{"compound": "orthorhombic Pb8Sn2S8TeSe", "space_group": "No. 38", "method": "DFT-PBEsol", "remark": "doubtful: the cell and its end members may not have kept one structure", "ΔH_mix relative to Pb4SnS4Se (I4mm) and Pb4SnS4Te (I4mm) [meV per atom]": 5.294}